| Crystal | Space group | Case | Functional | Result |
|---|---|---|---|---|
| monoclinic Ti5HfC4 | C2/m, No. 12 | - | r²SCAN | γ (most stable face and termination) 1.77 J m-2; work function Φ for the most stable facet and termination 3.57 eV |
| orthorhombic AlMn4B5 | Cmcm, No. 63 | element: Al | r²SCAN | γ (most stable face and termination) 1.57 J m-2; work function Φ for the most stable facet and termination 3.90 eV; top-view Al coverage of the most stable facet 88 % |
| tetragonal Th2LaBaSb3Te | P4/mmm, No. 123 | - | r²SCAN | γ (most stable face and termination) 0.33 J m-2; work function Φ for the most stable facet and termination 1.84 eV |
| monoclinic Sc5Se6 | C2/m, No. 12 | - | r²SCAN | γ (most stable face and termination) 0.50 J m-2; work function Φ for the most stable facet and termination 3.36 eV |
| rocksalt thorium monosulfide | - | - | r2SCAN+rVV10 | γ (most stable face and termination) 1.17 J m-2; work function Φ for the most stable facet and termination 2.18 eV |
| Ba5BiSc2O7 | P4/mmm | - | r²SCAN | γ (most stable face and termination) 0.48 J m-2; work function Φ for the most stable facet and termination 1.58 eV |
| trigonal Hf3CsB9 | P-3m1, No. 164 | - | r²SCAN | γ (most stable face and termination) 0.02 J m-2; work function Φ for the most stable facet and termination 1.38 eV |
| hexagonal Al3Hf11B16 | P-6m2, No. 187 | element: Al | r²SCAN | γ (most stable face and termination) 1.84 J m-2; work function Φ for the most stable facet and termination 4.16 eV; top-view Al coverage of the most stable facet 93 % |
| W8MnAl | Cmmm | element: Al | r²SCAN | γ (most stable face and termination) 1.71 J m-2; work function Φ for the most stable facet and termination 4.63 eV; top-view Al coverage of the most stable facet 62 % |
| orthorhombic Pd2Ba3Te | Pmmn, No. 59 | - | r2SCAN+rVV10 | γ (most stable face and termination) 0.35 J m-2; work function Φ for the most stable facet and termination 3.58 eV |
| trigonal Hf6Y2LaN9 | P-31m, No. 162 | - | r²SCAN | γ (most stable face and termination) 1.40 J m-2; work function Φ for the most stable facet and termination 1.77 eV |
| orthorhombic OsFeSc4CsTe2 | Pmm2, No. 25 | - | r²SCAN | γ (most stable face and termination) 0.27 J m-2 |
| orthorhombic Sc4SrO6 | Cmcm, No. 63 | - | r²SCAN | γ (most stable face and termination) 0.76 J m-2; work function Φ for the most stable facet and termination 2.75 eV |
| hexagonal CrSr3N3 | P63/m, No. 176 | - | r²SCAN | γ (most stable face and termination) 0.67 J m-2; work function Φ for the most stable facet and termination 2.78 eV |
| tetragonal Ru4Sc5Ba | P4/nmm, No. 129 | - | r²SCAN | γ (most stable face and termination) 0.29 J m-2; work function Φ for the most stable facet and termination 2.30 eV |
| Sc3Bi2Se | Fddd | - | r²SCAN | γ (most stable face and termination) 0.43 J m-2; work function Φ for the most stable facet and termination 3.67 eV |